Formula	Space group	System	Method	Result
Sr2Ca2Bi2O	#139	-	DD-r²SCANH with spin-orbit coupling	calculated band gap 1.10 eV
Nb6AlSb	Pm-3	(221) surface	r2SCAN meta-GGA	surface energy σ 2.03 J/m2